compound; symmetry; theory; bandwidth of hyperbolic dispersion [eV]; average interband ε₂ between 800 and 2500 nm
SrRhPtGa2; P4/nmm, tetragonal; r2SCAN; 0.00; 33